| compound | symmetry | case | theory | remark | ΔE_f [eV/atom] | measured |
|---|---|---|---|---|---|---|
| Hf4AlC2As | P-6m2, #187 | - | DFT (r2SCAN) | - | -0.97 | - |
| Pt3Co7 | Amm2, #38 | - | DFT-PBEsol | - | -0.03 | - |
| LaCu2Ga2 | P4/nmm, #129 | - | DFT-PBEsol | - | -0.45 | - |
| chalcopyrite CuInTe2 | - | - | DFT-PBEsol | - | -0.22 | formation enthalpy -107.1 kJ/mol |
| MgGa2Se3Te | P1, #1 | P1 ordering, 42% unlike pairs | PET-OMat-S (machine-learned potential) | - | -0.70 | - |
| Hf4NbGa3 | I4/mmm | - | MACE-MPA-0 (machine-learned potential) | - | -0.33 | - |
| Zr3IrCoNiAl3 | P-6, #174 | - | LAK | doubtful: it includes the strain energy of another functional's geometry | -0.70 | - |
| SrFe7O12 | Im-3, #204 | - | DFT-PBEsol | - | -1.46 | - |
| TaW3S4Se4 | Imm2, #44 | - | r2SCAN+D3(BJ)+SOC | doubtful: it includes the strain energy of another functional's geometry | -0.85 | - |
| C11H24Cl6Ga2Te2 | P-1 | - | PET-MAD-S 1.6+D3(BJ) (machine-learned potential) | - | -0.37 | - |
| Pb5S4Se | I4/m, #87 | - | DFT-PBEsol | - | -0.55 | - |
| B2NAs | P3m1, #156 | - | DFT (r2SCAN) | doubtful: it includes the strain energy of another functional's geometry | 0.31 | - |